Calculated properties

Within r²SCAN+rVV10, Sr4BiSbO [Cmcm, No. 63] is found to have a hole effective mass along the a axis of 0.34 m0, a hole effective mass along the c axis of 0.34 m0 and a b-axis hole mass m_h,b of 1.5 m0.

Within r²SCAN+rVV10, RbLiAgBr3 [P21/m, No. 11] is found to have a b-axis hole mass m_h,b of 1.2 m0 and a m_h at 9° to the (100) plane normal of 30 m0.

Within r²SCAN+rVV10, TeS2 [R-3m, No. 166] is found to have an effective mass of holes in the a–b plane of 0.55 m0 and a hole effective mass along the c axis of 0.99 m0.

Within DFT-r2SCAN, Gd3AuO6 [P-1] is found to have a hole effective mass at 3° from the c* axis of 1.8 m0, a b-axis hole mass m_h,b of 2.2 m0 and an effective hole mass along a direction 3° from the a axis of 5.8 m0.

Within DFT-r2SCAN, Lu2MnO2Se2 [P-4m2, No. 115] is found to have an effective mass of holes in the a–b plane of 0.74 m0.

Within DFT-r2SCAN, RbPdAlF6 [Pnma] is found to have a hole effective mass along the a axis of 2.2 m0.

Within DFT-r2SCAN, alpha-Ga2O3 [R-3c, No. 167] is found to have an effective mass of holes in the a–b plane of 2.0 m0 and a hole effective mass along the c axis of 1.9 m0.

CsLaZnTe3 [Cmcm, No. 63] was studied in r²SCAN+rVV10, where its hole effective mass along the a axis equals 0.26 m0, its b-axis hole mass m_h,b equals 2.3 m0 and its hole effective mass along the c axis equals 5.0 m0.

Within DFT-r2SCAN, K2MoH7 [C2/c, No. 15] is found to have a hole effective mass along the c axis of 0.80 m0.

Within DFT-r2SCAN, KH2F3 [C2/c, No. 15] is found to have a m_h at 2° to the (100) plane normal of 9.9 m0, an effective mass of holes at 2° to the c-axis of 28 m0 and a b-axis hole mass m_h,b of 43 m0.

Within DFT-r2SCAN, CuIrSiS4 [Imma] is found to have a b-axis hole mass m_h,b of 0.71 m0, a hole effective mass along the a axis of 1.8 m0 and a hole effective mass along the c axis of 1.9 m0.

AgCO2N3 [Pbcm, No. 57] was studied in DFT-r2SCAN, where its hole effective mass along the c axis equals 2.3 m0, its hole effective mass along the a axis equals 10 m0 and its b-axis hole mass m_h,b equals 18 m0.

C3H3F3N4 [P21/c, No. 14] was studied in r²SCAN+rVV10, where its hole effective mass along the c axis equals 7.3 m0 and its b-axis hole mass m_h,b equals 7.4 m0.

Within r²SCAN+rVV10, CuGa5Te8 [P-42m] is found to have an effective mass of holes in the a–b plane of 0.49 m0 and a hole effective mass along the c axis of 1.4 m0.

Within DFT-r2SCAN, BiRuF6 [R-3] is found to have an effective mass of holes in the a–b plane of 21 m0 and a hole effective mass along the c axis of 49 m0.

Ca5Co2Sc2O12 [C2, No. 5] was studied in r²SCAN+U, where its b-axis hole mass m_h,b equals 5.3 m0, its effective hole mass along a direction 6° from the a axis equals 6.4 m0 and its hole effective mass at 6° from the c* axis equals 8.4 m0.